{"formula": "silicon", "case": "Tc interstitial (Tc_i), charge -1, spin 1, about Td symmetry, nucleus: Tc with 10 Si at 2.44 to 2.72 Å, part of the defect and with the most spin", "xc": "r2SCAN on HSE06 geometries", "remark": "not checked against measurements; sensitive to the k-mesh", "quadrupole coupling eQVzz/h of ⁹⁹Tc [MHz]": 0.00}